Calculated properties

## orthorhombic CdHg2S3 (Cmc2_1)
r²SCAN+rVV10 results
rms displacement u_rms of S along [100] at T = 298 K: 0.139 Å
square root of the b-axis mean-square displacement of S at 298 K: 0.140 Å
rms displacement of S along c at 298 K: 0.145 Å

## monoclinic Cu2HgS2SnTe2 (C2)
r²SCAN+rVV10 results
rms displacement u_rms of Cu along [100] at T = 298 K: 0.138 Å
square root of the b-axis mean-square displacement of Cu at 298 K: 0.137 Å
rms displacement of Cu along c at 298 K: 0.138 Å
rms displacement u_rms of Hg along [100] at T = 298 K: 0.139 Å
square root of the b-axis mean-square displacement of Hg at 298 K: 0.153 Å
rms displacement of Hg along c at 298 K: 0.157 Å

## monoclinic CoMn2O4Si (Cm)
r²SCAN+U results
rms displacement u_rms of Co along [100] at T = 298 K: 0.103 Å
square root of the b-axis mean-square displacement of Co at 298 K: 0.086 Å
rms displacement of Co along c at 298 K: 0.094 Å
rms displacement u_rms of Mn along [100] at T = 298 K: 0.090 Å
square root of the b-axis mean-square displacement of Mn at 298 K: 0.086 Å
rms displacement of Mn along c at 298 K: 0.102 Å

## orthorhombic Ag2Se4SnSr (I222)
r²SCAN+rVV10 results
rms displacement u_rms of Ag along [100] at T = 298 K: 0.142 Å
square root of the b-axis mean-square displacement of Ag at 298 K: 0.174 Å
rms displacement of Ag along c at 298 K: 0.200 Å
rms displacement u_rms of Sr along [100] at T = 298 K: 0.158 Å
square root of the b-axis mean-square displacement of Sr at 298 K: 0.151 Å
rms displacement of Sr along c at 298 K: 0.117 Å

## monoclinic CuO6Se2Sr (C2/c)
DFT (r2SCAN) results
rms displacement u_rms of Se along [100] at T = 298 K: 0.107 Å
square root of the b-axis mean-square displacement of Se at 298 K: 0.091 Å
rms displacement of Se along c at 298 K: 0.095 Å
rms displacement u_rms of O along [100] at T = 298 K: 0.140 Å
square root of the b-axis mean-square displacement of O at 298 K: 0.111 Å
rms displacement of O along c at 298 K: 0.110 Å

## alpha-NaO3V
DFT (r2SCAN) results
rms displacement u_rms of O along [100] at T = 298 K: 0.130 Å
square root of the b-axis mean-square displacement of O at 298 K: 0.149 Å
rms displacement of O along c at 298 K: 0.126 Å

## Cu2SnS3 (Cc)
DFT (r2SCAN) results
rms displacement u_rms of S along [100] at T = 298 K: 0.098 Å
square root of the b-axis mean-square displacement of S at 298 K: 0.098 Å
rms displacement of S along c at 298 K: 0.101 Å

## monoclinic CrFO4S (C2/c)
r²SCAN+U results
rms displacement u_rms of O along [100] at T = 298 K: 0.104 Å
square root of the b-axis mean-square displacement of O at 298 K: 0.088 Å
rms displacement of O along c at 298 K: 0.102 Å
rms displacement u_rms of F along [100] at T = 298 K: 0.111 Å
square root of the b-axis mean-square displacement of F at 298 K: 0.098 Å
rms displacement of F along c at 298 K: 0.111 Å